DFT results

formula  space group  case  theory  remark  E_surf [J/m²]
orthorhombic TiTaMo4  Cmmm  (010) surface, 14.3 Å film  DFT-PBEsol  -  4.1
monoclinic NiAl2  C2/m  (100) surface, 19.3 Å film  DFT-r2SCAN  -  1.1
tetragonal La2Sc2Sb2P  I4/mmm  (100) surface, 4.8 Å film  r2SCAN+SOC  doubtful: it includes the strain energy of another functional's geometry  0.8
rhombohedral ordered Hg0.5Zn0.5O  R-3m  (11-20) surface, 4.8 Å film  r2SCAN+D4  -  0.7
monoclinic Co2Ni8Zn  C2/m  (100) surface, 6.1 Å film  DFT-HSE06  doubtful: it includes the strain energy of another functional's geometry  1.7
monoclinic Sb3Te2Se2  C2/m  (110) surface, 12.2 Å film  optB86b-vdW  doubtful: it includes the strain energy of another functional's geometry  0.4
tetragonal TaNiGa  I4mm  (110) surface, 12.1 Å film  DFT (LDA)  doubtful: it includes the strain energy of another functional's geometry  2.2
rhombohedral Sc4CoPd2Zn  R-3m  (10-10) surface, 4.0 Å film  r2SCAN+rVV10  -  1.7
CsAcS2  R3m  (11-20) surface, 4.4 Å film  PET-MAD-S 1.6 (machine-learned potential)  -  0.6
rhombohedral RuIr2Co2  R-3m  (0001) surface, 10.5 Å film  SevenNet-0 (machine-learned potential)  -  1.9
tetragonal CeCoSb2  P4/nmm  (100) surface, 6.5 Å film  DFT-PBEsol  -  1.1
BaAg2GeS4  I222  (100) surface, 10.0 Å film  HISS  doubtful: it includes the strain energy of another functional's geometry  0.3
monoclinic Sr2GaSbP  P2_1/m  (100) surface, 7.0 Å film  DFT-HSE06  doubtful: it includes the strain energy of another functional's geometry  0.3
YbPb  P4/mmm  (110) surface, 12.5 Å film  r2SCAN+SOC  doubtful: it includes the strain energy of another functional's geometry  0.6
trigonal BaLa2Se3  P-3m1  (10-10) surface, 3.8 Å film  DFT-r2SCAN  -  1.0
Ta3Mo2Fe  P4/mmm  (110) surface, 4.5 Å film  DFT-r2SCAN  doubtful  2.8
tetragonal Co4Pt4Ni  I4/mmm  (100) surface, 7.9 Å film  DFT (LDA)  doubtful: it includes the strain energy of another functional's geometry  2.8
monoclinic Ti4Mo  P2_1/m  (100) surface, 8.9 Å film  vdW-DF-cx  doubtful: it includes the strain energy of another functional's geometry  2.5
scheelite ScVO4  -  (001) surface, 13.2 Å film  r2SCAN+D3(BJ)-ATM  -  0.9
orthorhombic MgCdHg3Te5  Imm2  (010) surface, 4.6 Å film  AM05  doubtful: it includes the strain energy of another functional's geometry  0.2
tetragonal Ga2SnBi2  I4/mmm  (101) surface, 3.7 Å film  HISS  doubtful: it includes the strain energy of another functional's geometry  0.5
trigonal SrMgCu2Zn2  P-3m1  (11-20) surface, 4.3 Å film  DFT-HSE06  doubtful: it includes the strain energy of another functional's geometry  0.9
L21 TiPd2Al  -  (110) surface, 19.7 Å film  SevenNet-l3i5 (machine-learned potential)  -  1.3
monoclinic Mn2TiS4  Cm  (010) surface, 8.0 Å film  DFT-PBEsol  doubtful  0.9
orthorhombic SrMgGe  Pnma  (100) surface, 11.6 Å film  HISS  doubtful: it includes the strain energy of another functional's geometry  1.2
orthorhombic AuCu3  Pmmm  (110) surface, 6.4 Å film  DFT-HSE06  doubtful: it includes the strain energy of another functional's geometry  1.1
rhombohedral Ta3TiC4  R-3m  (11-20) surface, 6.2 Å film  optPBE-vdW  doubtful: it includes the strain energy of another functional's geometry  3.5
tetragonal TaRu2  I4_1/amd  (001) surface, 12.0 Å film  BEEF-vdW  doubtful: it includes the strain energy of another functional's geometry  2.7
orthorhombic VRh  Cmmm  (100) surface, 8.6 Å film  HISS  doubtful: it includes the strain energy of another functional's geometry  3.4
Zn3Al  P4/mmm  (110) surface, 11.8 Å film  MACE-MPA-0 (machine-learned potential)  -  0.7
monoclinic Bi2Si2O7  C2/m  (110) surface, 11.1 Å film  r2SCAN+D3(BJ)-ATM  -  0.7
V8AlGe2  C2/m  (001) surface, 11.2 Å film  DFT-PBEsol  -  2.6